Simulation summary

DFT-LDA gives orthorhombic Ti2NbRh2Cu2Al (space group #25) (remark: doubtful: it includes the strain energy of another functional's geometry) a formation energy referenced to the Pmm2 phases of Ti3Rh2Cu2Al and Nb3Rh2Cu2Al of -0.007 meV/atom.